Calculated properties

HSE06 gives an O vacancy with added NH near the interface of amorphous SiO2 on amorphous InGaZnO4 (3.3 Å into the amorphous InGaZnO4 from interface 1) (remark: one site in one model; shallow levels aren't counted; the passivant doesn't stay bonded at the defect; includes a wider rearrangement of the stack; a more oxidized form may be more stable; its depth differs with its charge) a stable charge with the Fermi level at the VBM of amorphous InGaZnO4 of 6 e. HISS gives Ga-site Sn with added H close to the a-Al2O3/a-InGaZnO4 interface (d_int = 2.5 Å (in a-InGaZnO4, from interface #2)) (remark: one site in one model; shallow levels aren't counted; includes a wider rearrangement of the stack) a stable charge with the Fermi level at the VBM of amorphous InGaZnO4 of 2 e and a stable charge with the Fermi level at the CBM of amorphous InGaZnO4 of 0.00 e.